compound, space group, system, theory, E_vac − E_VBM [eV], experiment
I1 In1, "Cmcm, #63", "(100)-oriented surface, 9.5 Å thick film", GGA-PBEsol, 4.99, -
N2 Si1 Zn1, "R3m, #160", "(11-20)-oriented surface, 9.1 Å thick film", PBE+D3(BJ), 5.33, -
S2 Sn1, "I-42d, #122", "(110)-oriented surface, 5.7 Å thick film", HSEsol, 6.51, "S2 Sn1 (P-3m1): ionisation energy 6.44 eV (single crystal, 300 K, slight surface contamination, possible band bending, XPS)"
Bi1 Sb1 Te3, "P21/m, #11", "nanosheet, thickness 1 layer", PBE+D3(BJ), 5.10, -